We ran r²SCAN on a defect pair of a H interstitial defect and a native N interstitial in alpha-GaN (charge 0, C1 symmetry, local vibrational mode: the 2nd highest of 8, a bend or wag of H across its bond to N) and found that its harmonic vibrational frequency is 1464 cm⁻¹, its ν̃_harm (¹⁴N → ¹⁵N at the defect's N) is 1462 cm⁻¹ and its harmonic vibrational frequency with one ¹⁴N atom 1.02 Å from the defect's H replaced by ¹⁵N is 1462 cm⁻¹.
We ran HSE06-D3(BJ)//r2SCAN+rVV10 with a ωB97M-V cluster correction on the etch step (*Si)SiF3 → *SiF + SiF2(g) (SiF2 leaving; once the site has reacted with 2 HF) on Si(111) with a full layer of H, one on each top Si atom (1.15 nm² surface cell) (remark: r2SCAN+rVV10 missed its lab check on desorption) and found that its reaction energy to the separated products is 1.85 eV and its E_des of the gaseous product is 0.44 eV.
We ran PBEsol (partly with r2SCAN force constants) + T-matrix and Boltzmann transport on a P atom occupying an In lattice site in ZnInGaO4 (R3m) (orientationally averaged, ordered configuration, +2 charge state, without scattering by free carriers) (remark: the same calculation in r2SCAN missed its lab check on dopants that give free carriers; the defect's scattering is probably a little low; the real, disordered material conducts heat much less well) and found that its defect concentration for a 10% reduction in lattice thermal conductivity at 300 K is 4.2e+19 cm^-3 and its defect concentration for a 50% reduction in lattice thermal conductivity at 300 K is 8.1e+20 cm^-3.
When IrGe (Pnma) (r2SCAN-optimized geometry with lattice parameters b < a < c) is calculated with GGA-PBEsol, the ballistic-limit conductance per cross-sectional area, current crossing the (111) plane is 0.751 ×10¹⁵ S/m².